First-principles data

According to PBE+U, MnAl₂O₄F (space group P3₂, #145) has a ΔHf of -2.8 eV per atom.